Simulation summary

Task: estimate the DFT-PBEsol result for Nb₃Mn₅Co₃Ga (space group P3m1, trigonal).
Answer: ΔHf -0.23 eV/atom

Task: estimate the DFT-PBEsol result for CuAl₂PTe₂ (space group I4̄m2, tetragonal).
Answer: ΔHf -0.34 eV/atom

Task: estimate the MS-PBEl result for ZrSnPt₃Se₁₀ (space group P3m1, trigonal) (remark: doubtful: it includes the strain energy of another functional's geometry).
Answer: ΔHf -0.54 eV/atom

Task: estimate the DFT-PBEsol result for MgCd₃SeTe₃ (space group R3m, rhombohedral).
Answer: ΔHf -0.55 eV/atom

Q: What does WC give for HfW₂TaC₄ (space group C2/m, monoclinic) (remark: doubtful: it includes the strain energy of another functional's geometry)?
A: The ΔHf is -0.43 eV/atom.

Q: What does DFT-r2SCAN give for VCu₃ (space group P6₃/mmc, hexagonal) (remark: not the ground state)?
A: The ΔHf is 0.16 eV/atom.

Task: estimate the DFT-PBEsol result for CaBiSeS (space group R3m, rhombohedral).
Answer: ΔHf -0.97 eV/atom

Task: estimate the DFT-PBEsol result for CsScZnF₆ (space group P312, trigonal).
Answer: ΔHf -3.19 eV/atom

Task: estimate the DFT-PBEsol result for B4 magnesium sulphide.
Answer: ΔHf -1.43 eV/atom
Experiment gives MgS (cubic, Fm-3m) a formation enthalpy of -345.6 kJ/mol, or -1.791 eV/atom (298 K).

Q: What does DFT-r2SCAN give for VS₂H (space group R3m, rhombohedral) (remark: doubtful: it includes the strain energy of another functional's geometry)?
A: The ΔHf is -0.69 eV/atom.

Q: What does RPA@r2SCAN give for AuSb (space group P21/m) (remark: doubtful: it includes the strain energy of another functional's geometry)?
A: The ΔHf is 0.03 eV/atom.

Q: What does DFT-PBEsol give for Sc₄CSeS₂ (space group Cmme, orthorhombic)?
A: The ΔHf is -1.57 eV/atom.

Q: What does WC give for MgCd5SeTe5 (space group P3m1) (remark: doubtful: it includes the strain energy of another functional's geometry)?
A: The ΔHf is -0.49 eV/atom.

Q: What does SCAN+rVV10 give for ZrTiVN₃ (space group P3m1, trigonal) (remark: doubtful: it includes the strain energy of another functional's geometry)?
A: The ΔHf is -1.71 eV/atom.

Q: What does N12 give for Sn2Ge7Si (space group Cm) (remark: doubtful: it includes the strain energy of another functional's geometry)?
A: The ΔHf is 0.05 eV/atom.

Q: What does SevenNet-0 (machine-learned potential) give for ZrPdAgTl (space group F4̄3m, cubic)?
A: The ΔHf is -0.22 eV/atom.